formula, space group, case, functional, result
wurtzite AlN, -, "Pt-on-Al substitution, charge -1, spin 1, about Cs symmetry, nucleus: Al with 4 N at 1.82 to 1.90 Å, 3.04 Å from the atom with the most spin, mean of 2 alike", PBEsol on HSE06 geometries, ²⁷Al nuclear quadrupole coupling constant (NQCC) -5.03 MHz; N↑ − N↓ in the atom's Voronoi cell 0.015 electrons
alpha-Al2O3, "R-3c, No. 167", "Ta-on-Al substitution, charge 0, spin 1, about C3 symmetry, nucleus: Al with 6 O at 1.84 to 1.97 Å, 2.85 Å from the atom with the most spin, mean of 3 alike", HSE06 hybrid DFT, ²⁷Al nuclear quadrupole coupling constant (NQCC) -2.18 MHz; electric field gradient asymmetry parameter 0.54; N↑ − N↓ in the atom's Voronoi cell 0.007 electrons; integrated p spin density inside the atomic PAW sphere -0.001 electrons; atomic d spin population ρd (PAW sphere) 0.002 electrons